Task: estimate the r²SCAN result for ScPdGa5 (P4/mmm).
Answer: C_abs/V of a small sphere in water (400–700 nm) 13 μm²/μm³ and C_abs/V of a small sphere in water (700–1350 nm) 4.5 μm²/μm³